At the r²SCAN+rVV10 level, BaCaMgAsP in Cmc21 shows a mean onsite force constant of the barium atoms of 63 N/m, a mean onsite force constant of the calcium atoms of 81 N/m, a mean onsite force constant of the magnesium atoms of 92 N/m, a mean onsite force constant of the arsenic atoms of 95 N/m and a mean onsite force constant of the phosphorus atoms of 94 N/m.
At the r2SCAN level, niobium diphosphide in C2/m shows a mean onsite force constant of the niobium atoms of 330 N/m and a mean onsite force constant of the phosphorus atoms of 178 N/m.
At the r2SCAN level, CaRu2O6 in Pnma shows a mean onsite force constant of the calcium atoms of 115 N/m, a mean onsite force constant of the ruthenium atoms of 476 N/m and a mean onsite force constant of the oxygen atoms of 203 N/m.
According to r²SCAN+rVV10, Ba2NCl in R-3m has a mean onsite force constant of the barium atoms of 77 N/m, a mean onsite force constant of the nitrogen atoms of 54 N/m and a mean onsite force constant of the chlorine atoms of 37 N/m.
According to r²SCAN+rVV10, AgCuZnSnSe4 in I-4 has a mean onsite force constant of the silver atoms of 58 N/m, a mean onsite force constant of the copper atoms of 61 N/m, a mean onsite force constant of the zinc atoms of 98 N/m, a mean onsite force constant of the tin atoms of 172 N/m and a mean onsite force constant of the selenium atoms of 128 N/m.
According to r2SCAN, AlCmO3 in R-3c has a mean onsite force constant of the aluminum atoms of 320 N/m, an averaged Cm onsite IFC of 202 N/m and a mean onsite force constant of the oxygen atoms of 215 N/m.
At the r2SCAN level, platinum digermanide in Pnnm shows a mean onsite force constant of the platinum atoms of 166 N/m and a mean onsite force constant of the germanium atoms of 139 N/m.
According to r²SCAN+rVV10, KLiTe in P4/nmm has a mean onsite force constant of the potassium atoms of 29 N/m, a mean onsite force constant of the lithium atoms of 34 N/m and a mean onsite force constant of the tellurium atoms of 57 N/m.
At the r2SCAN level, Y2CS in R-3m shows a mean onsite force constant of the yttrium atoms of 158 N/m, a mean onsite force constant of the carbon atoms of 122 N/m and a mean onsite force constant of the sulfur atoms of 119 N/m.
According to r2SCAN, Ba4Ta2O9 in P63/m has a mean onsite force constant of the barium atoms of 99 N/m, a mean onsite force constant of the tantalum atoms of 572 N/m and a mean onsite force constant of the oxygen atoms of 179 N/m.
According to r²SCAN+rVV10, BaAl4Se7 in Pc has a mean onsite force constant of the barium atoms of 25 N/m, a mean onsite force constant of the aluminum atoms of 181 N/m and a mean onsite force constant of the selenium atoms of 131 N/m.
According to r2SCAN, AgTeO3 in P21/m has a mean onsite force constant of the silver atoms of 51 N/m, a mean onsite force constant of the tellurium atoms of 516 N/m and a mean onsite force constant of the oxygen atoms of 198 N/m.
According to r2SCAN, Y10Mn13C18 in I-43m has a mean onsite force constant of the yttrium atoms of 176 N/m, a mean onsite force constant of the manganese atoms of 269 N/m and a mean onsite force constant of the carbon atoms of 242 N/m.
At the r²SCAN+rVV10 level, Sr2TeSe in R-3m shows a mean onsite force constant of the strontium atoms of 70 N/m, a mean onsite force constant of the tellurium atoms of 75 N/m and a mean onsite force constant of the selenium atoms of 66 N/m.
At the r2SCAN level, Ga3AlN4 in Pm shows a mean onsite force constant of the gallium atoms of 307 N/m, a mean onsite force constant of the aluminum atoms of 338 N/m and a mean onsite force constant of the nitrogen atoms of 318 N/m.
According to r2SCAN, InPS4 in I-4 has a mean onsite force constant of the indium atoms of 149 N/m, a mean onsite force constant of the phosphorus atoms of 370 N/m and a mean onsite force constant of the sulfur atoms of 156 N/m.
At the r2SCAN level, Bi2(SO4)(TeO3)2 in C2/c shows a mean onsite force constant of the bismuth atoms of 183 N/m, a mean onsite force constant of the tellurium atoms of 468 N/m, a mean onsite force constant of the sulfur atoms of 1157 N/m and a mean onsite force constant of the oxygen atoms of 253 N/m.
At the r2SCAN level, MnCoRhGe in F-43m shows a mean onsite force constant of the manganese atoms of 184 N/m, a mean onsite force constant of the cobalt atoms of 132 N/m, a mean onsite force constant of the rhodium atoms of 188 N/m and a mean onsite force constant of the germanium atoms of 146 N/m.
At the r²SCAN+rVV10 level, Ba2SiSe4 in P21/m shows a mean onsite force constant of the barium atoms of 59 N/m, a mean onsite force constant of the silicon atoms of 254 N/m and a mean onsite force constant of the selenium atoms of 106 N/m.
At the r²SCAN+U level, CsCrP2O7 in P21/c shows a mean onsite force constant of the cesium atoms of 51 N/m, a mean onsite force constant of the chromium atoms of 353 N/m, a mean onsite force constant of the phosphorus atoms of 1013 N/m and a mean onsite force constant of the oxygen atoms of 370 N/m.
According to r2SCAN, Gd3ScO6 in R-3 has a mean onsite force constant of the gadolinium atoms of 246 N/m, a mean onsite force constant of the scandium atoms of 240 N/m and a mean onsite force constant of the oxygen atoms of 159 N/m.
According to r2SCAN, CaZn2(PO4)2 in P-1 has a mean onsite force constant of the calcium atoms of 111 N/m, a mean onsite force constant of the zinc atoms of 185 N/m, a mean onsite force constant of the phosphorus atoms of 1016 N/m and a mean onsite force constant of the oxygen atoms of 345 N/m.
At the r2SCAN level, Ba2Ag(PO4)2 in C2/m shows a mean onsite force constant of the silver atoms of 207 N/m, a mean onsite force constant of the barium atoms of 98 N/m, a mean onsite force constant of the phosphorus atoms of 963 N/m and a mean onsite force constant of the oxygen atoms of 307 N/m.
At the r²SCAN+U+rVV10 level, FeSn2(BO3)2 in C2/m shows a mean onsite force constant of the iron atoms of 156 N/m, a mean onsite force constant of the tin atoms of 151 N/m, a mean onsite force constant of the boron atoms of 593 N/m and a mean onsite force constant of the oxygen atoms of 299 N/m.
At the r²SCAN+rVV10 level, C5H12ClNO2 in P21 shows a mean onsite force constant of the carbon atoms of 826 N/m, a mean onsite force constant of the hydrogen atoms of 232 N/m, a mean onsite force constant of the oxygen atoms of 501 N/m, a mean onsite force constant of the nitrogen atoms of 965 N/m and a mean onsite force constant of the chlorine atoms of 43 N/m.
At the r²SCAN+U level, Ag2NiPdO4 in P2/m shows a mean onsite force constant of the silver atoms of 136 N/m, a mean onsite force constant of the nickel atoms of 218 N/m, a mean onsite force constant of the palladium atoms of 582 N/m and a mean onsite force constant of the oxygen atoms of 223 N/m.
At the r2SCAN level, palladium diphosphide in C2/c shows a mean onsite force constant of the palladium atoms of 198 N/m and a mean onsite force constant of the phosphorus atoms of 235 N/m.
According to r²SCAN+U, MnGaAlO4 in Cmcm has a mean onsite force constant of the manganese atoms of 133 N/m, a mean onsite force constant of the gallium atoms of 360 N/m, a mean onsite force constant of the aluminum atoms of 426 N/m and a mean onsite force constant of the oxygen atoms of 245 N/m.
According to r²SCAN+rVV10, CsYCdTe3 in Cmcm has a mean onsite force constant of the cesium atoms of 24 N/m, a mean onsite force constant of the yttrium atoms of 86 N/m, a mean onsite force constant of the cadmium atoms of 83 N/m and a mean onsite force constant of the tellurium atoms of 81 N/m.
According to r2SCAN, Ba2GeS3F2 in Pnma has a mean onsite force constant of the barium atoms of 95 N/m, a mean onsite force constant of the germanium atoms of 254 N/m, a mean onsite force constant of the sulfur atoms of 123 N/m and a mean onsite force constant of the fluorine atoms of 56 N/m.
According to r2SCAN, Li2WO3(TeO3) in P21/c has a mean onsite force constant of the lithium atoms of 54 N/m, a mean onsite force constant of the tungsten atoms of 859 N/m, a mean onsite force constant of the tellurium atoms of 445 N/m and a mean onsite force constant of the oxygen atoms of 250 N/m.
According to r2SCAN, Ba(OH)Cl in Pnma has a mean onsite force constant of the barium atoms of 86 N/m, a mean onsite force constant of the oxygen atoms of 312 N/m, a mean onsite force constant of the hydrogen atoms of 274 N/m and a mean onsite force constant of the chlorine atoms of 44 N/m.